Simulation summary

1. the gas-phase reaction SiI3OH → SiI2OH + I: ωB97M-V//PBE0-D3(BJ) (remark: not checked against measurements) Δ$_r$H(298 K) 281.3 kJ/mol
2. surface reaction MoCl$_4$* + SiCl$_3$* ⟶ MoCl$_3$* + SiCl$_4$* on the Si-terminated tetragonal MoSi$_2$(112) slab: rev-vdW-DF2 (remark: this method puts whole depositions too far uphill) Δ$_r$E for separately adsorbed species -0.67 eV
3. O vacancy near the interface of HfO$_2$ on SiO$_2$ on Si(001), 2.1 Å into the amorphous SiO2 from interface 3, the second interface of SiO2 with HfO2, total charge 0, reaction: Si-Si + H2 → Si-H + H-Si: RPBE (remark: one path at one site in one model; not checked against measurements) activation energy of the forward reaction 1.65 eV, activation energy of the reverse reaction 3.05 eV, energy of reaction (final minus initial state) -1.39 eV
4. dissociation of adsorbed COOH into adsorbed CO$_2$ and H on Ru(0001): harmonic transition-state theory on optB88-vdW//rev-vdW-DF2 (remark: the same calculation in rev-vdW-DF2 missed its lab check on barriers) log₁₀ of the forward rate constant k$_f$ (s⁻¹) at 200 °C 4.0, log₁₀ of the forward rate constant k$_f$ (s⁻¹) at 300 °C 5.6, log₁₀ of the forward rate constant k$_f$ (s⁻¹) at 400 °C 6.7, log10 of the reverse reaction rate per site in s⁻¹ at unit coverages and 300 °C 3.8
5. BaPb (space group Cmcm), crystal structure from r2SCAN, cell edges c, a, b in order of increasing length: PBEsol + Boltzmann transport with a constant mean free path (remark: not checked against measurements) orbital MR (B ⊥ I, Bλ = 100 T nm, three-axis average) 1.3 %, orbital MR (B ⊥ I, Bλ = 1000 T nm, three-axis average) 71 %, orbital Δρ/ρ (B ∥ I, three-axis average, Bℓ = 100 T nm) 0.39 %, orbital Δρ/ρ (B ∥ I, three-axis average, Bℓ = 1000 T nm) 8.4 %
6. NiAl (space group Pm$\bar{3}$m), cleavage along the (111) plane, stepped fracture surface, lateral cell size 4.05 Å by 7.01 Å: r2SCAN+rVV10 on r2SCAN geometries (remark: not checked against measurements) ideal work of separation to form two relaxed surfaces in the most favorable configuration found with r2SCAN 4.77 J m⁻²
7. OH-terminated α-cristobalite SiO$_2$(101) bearing 4.9 single Si–OH groups per square nanometer, Cl atom (in AlCl2; bonded to Al; accepting an H bond from O; one of 2 alike) of the adsorbed product of the step O-H* + AlCl3 → O-AlCl2* + HCl, surface coverage 0.61 nm⁻²: r2SCAN+rVV10 (remark: the product may have lower forms) r(Cl-Al) 2.12 Å, H-to-acceptor distance in the hydrogen bond received from oxygen 2.51 Å, height h above the top non-H atom of the adsorbate-free slab 2.0 Å
8. 3C-SiC (space group F-43m), B on C's site, in its lowest form at each charge: DD-r2SCAN (remark: the spin is unsure; not checked against measurements) lowest principal value of the elastic dipole tensor for q = +1, E$_F$ = E$_{VBM}$ (positive = expansive) 3.9 eV, intermediate principal value of the force dipole tensor (elastic dipole, positive for dilation of the crystal) in the +1 charge state, E$_F$ at the valence band top 3.9 eV, largest principal elastic dipole component, q = +1, Fermi level referenced to and set at the VBM (positive sign for lattice dilation) 12.9 eV
9. dissociative ionization of gaseous HfCl$_3$(OSiH$_3$) by electron impact to give HfCl$_3$, rearranged SiH$_3$O⁺ and 2 outgoing electrons: r2SCAN-D4//ωB97X-D3(BJ) (remark: not checked against measurements) reaction threshold energy from thermochemistry at 0 K 12.32 eV
10. polar orthorhombic ZrO$_2$, point defect Pt$_{i}$: DFT-r2SCAN (remark: the guest may have taken a host atom's site; this charge state isn't settled) QTAIM charge of the Pt atom with the defect in the -2 charge state -0.85 e
11. AlN, point defect P$_{Al}$, charge +2, atom: Al with 4 N at 1.86 to 2.01 Å, 3.1 Å from the defect: r2SCAN ΔSCF (remark: such values missed their lab check, which had only other elements) E$_B$(Al 2p) − E$_B$(Al 2p, perfect crystal) 1.23 eV, initial-state contribution to the Al 2p core-level shift relative to the perfect crystal 1.23 eV, final-state term of the Al 2p CLS (referenced to the defect-free bulk) 0.00 eV
12. gaseous TaMeCl, name: chloro(methyl)tantalum: ωB97X-D3(BJ) (remark: a ground state's spin is unsure) Hirshfeld charge on Ta 0.38 e, net Hirshfeld charge on the Me ligand -0.17 e, Hirshfeld charge on Cl -0.21 e, Hirshfeld spin density on Ta 2.88, Hirshfeld spin population on the methyl ligand 0.07, Hirshfeld spin density on Cl 0.05
13. gas-phase ion-pair formation e⁻ + GeF4(py) → GeF3(py)⁺ + F⁻ + e⁻, py: pyridine: ωB97M-V//ωB97X-D3(BJ) (remark: not checked against measurements) reaction threshold energy from thermochemistry at 0 K 8.09 eV
14. gas-phase reaction Mo(cyclo[CH2CHCHCHCHCHCH])(CO)2 + Si(OH)(NH2)3 → MoH(cyclo[CH2CHCHCHCHCHCH])(OSi(NH2)3)(CO)2, second reactant: a molecular model of a silanol on nitride; surface modeled: silicon nitride: transition-state theory with Eckart tunneling on r2SCAN-D4//ωB97X-D3(BJ) (remark: not checked against measurements) decadic logarithm of the reaction rate constant in cm³ per molecule per second at 100 °C in the high-pressure limit -14.7, decadic logarithm of the reaction rate constant in cm³ per molecule per second at 200 °C in the high-pressure limit -15.1, decadic logarithm of the reaction rate constant in cm³ per molecule per second at 300 °C in the high-pressure limit -15.3, decadic logarithm of the reaction rate constant in cm³ per molecule per second at 400 °C in the high-pressure limit -15.5
15. three-coordinated Si defect (2 × Si, 1 × O neighbors) near the interface of Si(001) with SiO$_2$, 1.2 Å into the Si from interface 1, total charge 0, reaction: Si-H + H2O → Si-OH + H2: r2SCAN + transition-state theory with a kT/h prefactor (remark: one path at one site in one model; not checked against measurements) log10 of the ZPE-corrected forward rate constant in s⁻¹ at 125 °C -1.5, log10 of the ZPE-corrected forward rate constant in s⁻¹ at 400 °C 4.6
16. few-layer H-MoTe$_2$ (3 layers, AbA BaB AbA stacking order), stacking written from the bottom layer up, anion sites capitalized: HSE06-D3(BJ) on r2SCAN+rVV10 geometries (remark: not checked against measurements) change in electrostatic potential from the bottom vacuum to the top vacuum 0.0 mV, vertical electric polarisation P_2D (upwards taken as positive) 0.000 pC/m
17. rutile TiO$_2$ (space group P4$_2$/mnm), point defect Pt$_{Ti}$: DD-RSH-CAM (remark: spin-orbit coupling matters here, and is left out; less sure for a partly filled d or f shell; a charge may not be stable) (+2/+1) double donor level above the valence band 0.90 eV, (+2/+1) double donor level below the conduction band 3.18 eV, (+1/0) donor level above the valence band 1.04 eV, (+1/0) donor level below the conduction band 3.03 eV
18. Au, r2SCAN-relaxed structure: PBEsol + Boltzmann transport with a constant mean free path (remark: the same calculation in r2SCAN missed its lab check) Hall carrier density at 295 K from the absolute value of the average Hall coefficient 9.50 ×10²² cm⁻³, Hall mobility at 295 K normalized to a 1 nm mean free path 0.770 cm2/V·s
19. isolated Fe⁰–Sr⁰ atom pair, lowest state found, φ defined by V(r) = (Z_1Z_2e²/4πε_0r)φ(r): scalar-relativistic r2SCAN (remark: not checked against measurements) screening function Φ(R = 0.25 Å) 0.178, screening function Φ(R = 0.3 Å) 0.142, screening function Φ(R = 0.35 Å) 0.110, screening function Φ(R = 0.4 Å) 0.0863, screening function Φ(R = 0.45 Å) 0.0696, screening function Φ(R = 0.5 Å) 0.0567
20. acetic acid adsorbed on hydroxylated bixbyite Y2O3(111), with 3.1 bridging OH per nm², coverage 0.52 per nm², reacted: split into C2H3O2 (on Y) and H (on O), 1 O-H bond opened: HSE06-D3//r2SCAN+rVV10 (remark: not checked against measurements; other products may be lower) reactive adsorption energy from the gas (negative if exothermic) -2.77 eV
21. gas-phase dissociative electron attachment e⁻ + CoCp(CO)(NH3) → Co(CO)(NH3) + Cp⁻: r2SCAN-D4//ωB97X-D3(BJ) (remark: not checked against measurements; the double hybrid and the other functionals disagree; a ground state's spin is unsure) reaction threshold energy from thermochemistry at 0 K 1.02 eV
22. alpha-Al2O3 (space group R-3c), Y on Al's site, charge +1, spin 1/2, about C1 symmetry, nucleus: Al with 5 O at 1.79 to 2.00 Å, 2.34 Å from the atom with the most spin: DD-PBE0 on HSE06 geometries (remark: the sign means little, as η is near 1) ²⁷Al nuclear quadrupole coupling constant (NQCC) -6.92 MHz
23. non-crystalline Ga$_2$O$_3$, O atom (bonded to 4 Ga; 3.06 Å from the defect) at an O vacancy (charge 0; the missing O was bonded to 3 Ga; nearest metals Ga at 1.3 Å, Ga at 1.8 Å, Ga at 1.9 Å, Ga at 3.2 Å and Ga at 3.4 Å): DFT-r2SCAN (remark: such values missed their lab check; a learned potential made the glass; includes a lasting rearrangement of the glass) ¹⁷O C_Q 3.25 MHz, EFG tensor asymmetry 0.26
24. gas-phase ion-pair formation e⁻ + Hf(EtCp)(NMe2)3 → Hf(EtCp)(NMe2)2⁺ (rearranged) + NMe2⁻ + e⁻: PBE0-D3(BJ)//ωB97X-D3(BJ) (remark: not checked against measurements) reaction threshold energy from thermochemistry at 0 K 8.19 eV
25. gaseous N,N'-dimethyl-2,4-pentanediimine (enamine) (Hnacnac), C atom (bonded to 3 H and C; C-C 1.51 Å), one molecule in free space: r2SCAN on r2SCAN+rVV10 geometries ground-state partial charge on C from Bader analysis 0.00 e, atoms-in-molecules (AIM) charge on C with the core vacancy present and its charge counted -1.12 e
26. cubic diamond (C), point defect Br$_{C}$, BTE-RTA, T = 300 K, q = +1, n$_{def}$ = 1e20 cm⁻³, carrier-phonon scattering not included: PBEsol (partly with r2SCAN force constants) + T-matrix and Boltzmann transport (remark: the same calculation in r2SCAN missed its lab check on dopants that give free carriers; from a small supercell, whose images affect the defect strongly; the force constants are rough) vibrational frequency below which modes carry 50% of the phonon heat flux 9.5 THz, phonon mean free path at 50% cumulative thermal conductivity 130 nm
27. asymmetric 50.1° grain boundary (2 -3 0)/(-2 8 -7) (Σ39) in fcc Rh: PBEsol + Landauer transport (remark: the same calculation in r2SCAN missed its lab check; a form of nearly equal energy has another resistance) RA 0.444 fΩ m², 1 − T̄ for electrons incident from the (2 $\bar{3}$ 0) grain (T̄ = mean transmission probability) 51.1 %, 1 − T̄ for electrons incident from the ($\bar{2}$ 8 $\bar{7}$) grain (T̄ = mean transmission probability) 50.2 %, Landauer–Büttiker conductance per unit area 1.139 ×10¹⁵ S/m²
28. adsorbed HF on Ir(211) with preadsorbed F at 12.8 atoms/nm², surface cell area 1.09 nm²: optB88-vdW//rev-vdW-DF2 (remark: the same calculation in rev-vdW-DF2 missed its lab check on clean surfaces; the layer rearranges into a higher form than its reference, and a lower one may exist; an adsorbed state may be short-lived) binding energy to the surface (negative if bound) -0.33 eV
29. P42/nmc tetragonal HfO$_2$, Gd on 6.25% of cation sites, compensating O vacancies on 1.56% of O sites, coherent with the (111) plane of the polar phase at +2% biaxial strain, in its own most stable orientation, one SQS supercell (Hf$_{30}$Gd$_2$O$_{63}$): r2SCAN+rVV10 (remark: the tetragonal cell is distorted, and is tetragonal only on average) cell volume divided by the number of cation sites 33.84 Å3, average in-plane stress (positive = tensile, negative = compressive) 2.2 GPa
30. reaction Si$_2$H$_6$* + Cl* → SiH$_3$SiH$_2$* + HCl* on Si-terminated NiSi$_2$(111): harmonic transition-state theory on RPBE//rev-vdW-DF2 common logarithm of the rate constant of the forward reaction in s⁻¹ per site, at 200 °C and unit coverages -3.1, common logarithm of the rate constant of the forward reaction in s⁻¹ per site, at 300 °C and unit coverages -0.4, common logarithm of the rate constant of the forward reaction in s⁻¹ per site, at 400 °C and unit coverages 1.5, log10 of the reverse reaction rate per site in s⁻¹ at unit coverages and 300 °C 3.5
31. the reaction SiHCl2* → SiCl2* + H* on Si-terminated ZrSi2(021) (axes c < a < b): harmonic transition-state theory on RPBE//rev-vdW-DF2 (remark: the barrier may be too low, as DFT didn't follow the whole path) log₁₀ of the forward rate constant k$_f$ (s⁻¹) at 200 °C 7.3, log₁₀ of the forward rate constant k$_f$ (s⁻¹) at 300 °C 8.3, log₁₀ of the forward rate constant k$_f$ (s⁻¹) at 400 °C 9.0, log10 of the reverse reaction rate per site in s⁻¹ at unit coverages and 300 °C 4.7
32. OsAl (space group Pm$\bar{3}$m), point defect Cl$_{i}$, P_Cl$_2$ = 1 bar, solid solution only, compounds not considered: PBEsol on rescaled r2SCAN geometries (remark: not checked against measurements) log10 of the equilibrium concentration of dissolved Cl in atoms per host atom at 100 °C -81.6, log10 of the equilibrium concentration of dissolved Cl in atoms per host atom at 400 °C -47.4, log10 of the equilibrium concentration of dissolved Cl in atoms per host atom at 800 °C -31.5